{"compound": "NaAgIn2Se4", "space_group": "R-3m", "system": "temperature: 600, bands: hse06, carriers: holes, doping: 19", "method": "r2SCAN's bands fitted to HSE06's (with spin-orbit coupling)", "electronic band gap used (HSE06 hybrid functional, spin-orbit effects included) [eV]": 0.67}
{"compound": "AgZn2GaTe4", "space_group": "I-42m", "system": "temperature: 600, bands: hse06, carriers: holes, doping: 19", "method": "r2SCAN's bands fitted to HSE06's (with spin-orbit coupling)", "electronic band gap used (HSE06 hybrid functional, spin-orbit effects included) [eV]": 1.42}
{"compound": "HgAsP", "space_group": "Pna21", "system": "temperature: 600, bands: hse06, carriers: holes, doping: 19", "method": "r2SCAN's bands fitted to HSE06's (with spin-orbit coupling)", "electronic band gap used (HSE06 hybrid functional, spin-orbit effects included) [eV]": 1.24}
{"compound": "Ca3Sb2", "space_group": "Pnma", "system": "temperature: 900, bands: hse06, carriers: holes, doping: 19", "method": "r2SCAN's bands fitted to HSE06's (with spin-orbit coupling)", "electronic band gap used (HSE06 hybrid functional, spin-orbit effects included) [eV]": 1.11}
{"compound": "Pb4AsP3", "space_group": "P-1", "method": "r2SCAN's bands fitted to HSE06's (with spin-orbit coupling)", "electronic band gap used (HSE06 hybrid functional, spin-orbit effects included) [eV]": 0.82}
{"compound": "La2GeI2", "space_group": "R-3m", "system": "temperature: 900, bands: hse06, carriers: electrons, doping: 19", "method": "r2SCAN's bands fitted to HSE06's (with spin-orbit coupling)", "electronic band gap used (HSE06 hybrid functional, spin-orbit effects included) [eV]": 0.63}
{"compound": "CsGaP2", "space_group": "P212121", "method": "r2SCAN's bands fitted to HSE06's (with spin-orbit coupling)", "electronic band gap used (HSE06 hybrid functional, spin-orbit effects included) [eV]": 2.46}
{"compound": "MgZnSb2", "space_group": "Pca21", "system": "temperature: 600, bands: hse06, carriers: holes, doping: 19", "method": "r2SCAN's bands fitted to HSE06's (with spin-orbit coupling)", "electronic band gap used (HSE06 hybrid functional, spin-orbit effects included) [eV]": 0.63}